First-principles data

methylated amorphous SiO₂ with 2.8 × 10¹⁴ Si-CH₃/cm² and 1.4 × 10¹⁴ OH/cm² (SiOCH model), reaction [C10H22Si]H* + RuO4 → [C10H22Si]ORuO2(OH)* at a full inhibitor layer of (dimethylamino)dimethyl(octyl)silane (bound by SiMe2(nOct)(NMe2) + H* → SiC10H23* + C2H7N; 0.7 per nm²), cell footprint 1.45 nm², gas pressure set to 10 Pa; transition-state theory on optB88-vdW//r2SCAN+rVV10 (remark: not checked against measurements; one patch of a glass that a learned potential made; the slab may have a lower form; with estimated vibrations); Arrhenius activation energy of the reaction from the adsorbed state at 250 °C 0.83 eV; log10 of the rate constant from the adsorbed state in s⁻¹ at 250 °C 4.2; base-10 logarithm of the reverse rate coefficient in s⁻¹ at 250 °C 3.0; log10 of the site-normalised forward rate (s⁻¹) at 250 °C, reverse step neglected -3.1